First-principles data

Formula  Symmetry  System  Functional  Remark  Result
Ag3Sn  I4/mmm, No. 139  neutral Ag vacancy (site 2 of 2), cell size N_atoms = 32  HSE06  doubtful  mean density of states in a window of roughly ±0.4 eV centred on E_F 0.231 states/eV per atom
(11-20) Zr4CN3 surface  P-3m1, No. 164  8.0 Å thin film  r2SCAN+D3(BJ)-ATM  -  mean density of states in a window of roughly ±0.2 eV centred on E_F 0.553 states/eV per atom
(100) LaAg2Al2 surface  I4/mmm, No. 139  4.5 Å thin film  r2SCAN  -  calculated energy band gap 0.00 eV
RbF2  I4/mmm, No. 139  substitutional O impurity at the F site, 1-in-16 replacement  PBEsol  -  mean density of states in a window of roughly ±0.4 eV centred on E_F 0.996 states/eV per atom
(11-20) ScCrAs2 surface  R-3m, No. 166  3.8 Å thin film  LDA  -  work function Φ 4.31 eV
NbAsSe  Immm, No. 71  -  HSE06  -  volume per atom 18.6 A^3/atom
Hf2ZrSnO8  P-42m, No. 111  -  PBEsol  -  bulk modulus B_0 233 GPa
(100) UCuAs2 surface  P4/nmm, No. 129  3.9 Å thin film  PBEsol  -  average distance from each atom to its closest neighbor 2.562 Å; slab thickness between the outermost nuclei 2.807 Å; shortest interatomic distance 2.399 Å
V2Mo  I4/mmm, No. 139  -  r2SCAN+SOC  -  E_f -0.09 eV atom⁻¹
Mn12AlGa3  Im-3m  -  PBEsol  -  volume per atom 11.5 A^3/atom
Hf4C2SbTe  P-6m2  Mo substituting for Sb, 1 in 4  PET-OMat-S (machine-learned potential)  -  substitution energy E_sub 2.48 eV
(001) NiAu8 surface  I4/mmm, No. 139  4.0 Å thin film  PBEsol  -  surface formation energy 1.33 J m-2
(110) Hf2RhZn surface  P4/mmm, No. 123  9.3 Å thin film  HSE06  -  mean density of states in a window of roughly ±0.2 eV centred on E_F 0.518 states/eV per atom
Pb2SBr2  R-3m, No. 166  -  r2SCAN+rVV10  -  volume per atom 31.3 A^3/atom
V2Pd5Au  I4/mmm, No. 139  -  HSEsol  not the ground state  mean density of states in a window of roughly ±0.4 eV centred on E_F 0.255 states/eV per atom; spin polarization near the Fermi level 24.50 %; largest local magnetic moment (spin contribution) 2.002 μB
CoAuAgSn2  P3m1  (11-20) surface, 6.5 Å film  PBEsol  doubtful: the cells may differ in a second way, such as a distortion that only some of them made, so their differences needn't come from the stated change  surface formation energy 0.85 J m-2
ScCuGa2  P4/mmm, No. 123  substitutional W impurity at the Sc site, 1-in-8 replacement  TM  -  mean density of states in a window of roughly ±0.4 eV centred on E_F 0.443 states/eV per atom
Ga2AlPAs2  Imm2, No. 44  -  PBEsol  -  longitudinal sound speed in the polycrystalline material 5.534 km/s; polycrystalline shear wave velocity 3.180 km/s; Debye temperature derived from elastic moduli 375.9 K
BaLa2O4  Cmcm, No. 63  neutral Ba interstitial, cell size N_atoms = 28  r2SCAN+D3(BJ)  -  calculated largest gap near E_F 2.695 eV; calculated E_LUMO − E_HOMO 0.000 eV
TaWSe2Te2  P3m1, No. 156  substitutional As impurity at the Se site (site 2 of 4), 1-in-12 replacement  r2SCAN+rVV10  -  lattice parameter along the a axis 3.497 Å; cell length c 27.10 Å; average bond length at the dopant site (3 nearest neighbors) 2.565 Å; relative change in volume per atom -0.062 %
TaNi5  C2/m  (100) surface, 3.8 Å film  HSE06  -  work function Φ 4.53 eV
BaAg2SiSe2Te2  C2  (100) surface, 11.0 Å film  HISS  doubtful: the cells may differ in a second way, such as a distortion that only some of them made, so their differences needn't come from the stated change  electron affinity 3.57 eV
trizinc divanadate  Cmce, No. 64  substitutional W impurity at the Zn site (site 2 of 2), 1-in-6 replacement  r2SCAN  -  lattice parameter along the a axis 6.171 Å; b 11.66 Å; cell length c 8.179 Å; average bond length at the dopant site (6 nearest neighbors) 2.005 Å; relative change in volume per atom 2.206 %
(010) MnP-type tungsten monophosphide surface  Pnma, No. 62  6.5 Å thin film  HSE06  doubtful: it includes the strain energy of another functional's geometry  surface formation energy 2.28 J m-2
Li2PbGeSe4  I-42m, No. 121  neutral Se-on-Pb antisite, cell size N_atoms = 32  HSE06  -  calculated largest gap near E_F 1.853 eV; calculated E_LUMO − E_HOMO 1.853 eV
Ta4SbS7  C2/m  close pair  LDA  doubtful: it includes the strain energy of another functional's geometry  binding energy E_b of the defect pair (negative for attraction) 0.099 eV
RbCrSe2  R3m, No. 160  neutral Cu interstitial, supercell size: 28 atoms, reference: pure elements  SCAN+rVV10  doubtful: it includes the strain energy of another functional's geometry  E_form 1.66 eV
Ti5Al2CN2  R-3m, No. 166  neutral Ti vacancy (next to 3 N), supercell size: 40 atoms, reference: pure elements  HSE06  doubtful: it includes the strain energy of another functional's geometry  E_form 3.33 eV
cadmium germanium diarsenide  Fdd2, No. 43  -  r2SCAN  -  volume per atom 25.3 A^3/atom
Cs4CrTe4  I-42m  (110) surface, 10.6 Å film  BEEF-vdW  -  electron affinity 3.15 eV
(10-10) LiSnS2 surface  R-3m, No. 166  8.7 Å thin film  optPBE-vdW  -  ionisation energy 5.19 eV
Ra2YMoO6  Fm-3m  (110) surface, 11.9 Å film  r2SCAN+rVV10  doubtful: it includes the strain energy of another functional's geometry  surface formation energy 1.51 J m-2